With r2SCAN meta-GGA, we obtain for the (110) facet of BTaW (No. 63) (terminated by Ta over Ta) a work function Φ of 4.26 eV.